DFT results

Ti2SiN [P63/mmc, hexagonal], (10-12) face / r²SCAN / E_vac − EF: 3.58 eV
Sr3Zn4Al2 [C2/m, monoclinic], (100) face / GGA-PBEsol / E_vac − EF: 2.67 eV
La2Pd6H [Fm-3m, cubic], (211) face / r²SCAN / E_vac − EF: 3.37 eV
Hf2Sb3Te [Pnnm, orthorhombic], (310) face / r2SCAN+rVV10 / E_vac − EF: 4.58 eV
Mg4Ag3 [I4/mmm, tetragonal], (107) face / r²SCAN / E_vac − EF: 4.02 eV
Sc4ZnAl3 [R-3m, rhombohedral], (02-21) face / r²SCAN / E_vac − EF: 3.66 eV
Mg2Pd5Al [Pbam], (041) surface / r²SCAN / E_vac − EF: 4.42 eV
Th4SiBi3 [P2/c, monoclinic], (111) face / r2SCAN+rVV10 / E_vac − EF: 3.48 eV